{"formula": "HF + CF₃COOH (T = 230 °C, p = 1000 Pa)", "xc": "B3LYP-D3(BJ)", "remark": "the pressure is the additive's, beside 1,000 Pa of HF", "TS energy of the additive-assisted pathway on oxide [eV]": 0.26}